First-principles data

With rev-vdW-DF2, we obtain for the reaction Ir(MeCp)* + O* → Ir(cyclo[C(CH2)CHCHCHCH])* + OH* on Ir(100) (remark: this method missed its lab check) a transition-state energy relative to the separately adsorbed reactants of 1.02 eV. With r²SCAN+rVV10//rev-vdW-DF2, we obtain for c-[C(CHO)CHCHCHCH]* + O* → c-[C(CO)CHCHCHCH]* + OH* on Rh(100) (remark: the same calculation in rev-vdW-DF2 missed its lab check) a transition-state energy relative to the separately adsorbed reactants of 1.01 eV.